First-principles data

## HfSnO4 (Cmmm), In-for-Hf substitution, biaxial ε∥ = -0.8% on (010) ≡ {110}_tet, doping level 1/4
GGA-PBEsol results
a: 6.720 Å
lattice parameter b: 6.893 Å
lattice parameter c: 3.169 Å
doped-site bond distance d_avg, averaged over the 6 nearest neighbours: 2.130 Å
relative change in volume per atom: 0.519 %

## ScNbSi4 (I4/mmm), Mo-for-Nb substitution, substituted fraction x = 1/4
GGA-PBEsol results
a: 5.076 Å
lattice parameter c: 7.895 Å
doped-site bond distance d_avg, averaged over the 8 nearest neighbours: 2.631 Å
relative change in volume per atom: -0.861 %

## L12 Ag3In, Cd-for-In substitution, substituted fraction x = 1/8
GGA-PBEsol results
a: 4.136 Å
doped-site bond distance d_avg, averaged over the 12 nearest neighbours: 2.919 Å
relative change in volume per atom: -0.139 %

## Mo3ReS8 (Pmm2)
r2SCAN+D3(BJ) results
a: 3.163 Å
lattice parameter b: 12.28 Å
lattice parameter c: 5.501 Å